crystal & symmetry & case & functional & minimum swap energy ΔE$_{swap}$ over pairs of unlike atoms [eV] \\
\hline
ilmenite-type magnesium metagermanate & - & elements: metals & r2SCAN & 1.93 \\
TiTa3Si2 & Fmm2 & - & r2SCAN & 0.00 \\
Sc$_{2}$RuIn & No. 123 & - & r2SCAN & 1.53 \\
W$_{2}$Mo$_{3}$Si$_{3}$ & No. 72 & - & r2SCAN & -0.04 \\
Tc$_{3}$Ni$_{9}$Ga$_{3}$Al & No. 123 & - & r2SCAN & -0.39 \\
Cr$_{2}$Mn$_{3}$Ga & No. 164 & elements: metals & r2SCAN & 0.22 \\
SrGdRh$_{4}$ & No. 216 & - & r2SCAN & -0.21 \\
La$_{3}$Au$_{4}$Al$_{4}$ & No. 71 & - & r2SCAN & 0.84 \\
TiMnGe & P-62m & - & r2SCAN & 1.31 \\
CuPt-ordered In$_{0.5}$Ga$_{0.5}$P & - & - & r2SCAN+rVV10 & -0.30 \\
KInTe$_{2}$ & No. 140 & - & r2SCAN+rVV10 & 2.88 \\
Li3Ni4Si2 & P-3m1 & - & r2SCAN & 0.67 \\
Cd$_{2}$ZnTe$_{3}$ & No. 9 & - & r2SCAN & 0.05 \\
InSnSe$_{3}$ & No. 162 & elements: metals & r2SCAN+rVV10 & 0.46 \\
Hg$_{2}$BeTe$_{3}$ & No. 36 & - & r2SCAN+rVV10 & 0.52 \\
MnNi$_{4}$Ga$_{3}$ & No. 166 & - & r2SCAN & 0.04 \\